Computed values

## reaction MoO2(acac)2(g) + 2 O2(g) → Mo(s) + 10 CO(g) + 7 H2(g), acac: acetylacetonate
ωB97M(2) with measured sublimation enthalpies results
remark: the same calculation in ωB97M-V missed its lab check
ΔH_298K for the reaction: 1.88 eV

## reaction Rh(CH2CHCHCH2)Cp(g) + 19 O3(g) → Rh(s) + 9 CO2(g) + 9/2 H2(g) + 19 O2(g) + H2O(g)
ωB97M-V with measured sublimation enthalpies results
remark: this method missed its lab check
ΔH_298K for the reaction: -77.21 eV